HSE06 predicts that SrCaBi2O6 (strontium calcium bismuth oxide) [R3, #146] (remark: doubtful: the cell and its end members may not have kept one structure) has a mixing enthalpy with respect to R-3 SrBiO3 and R-3 CaBiO3 of 3.952 meV atom⁻¹.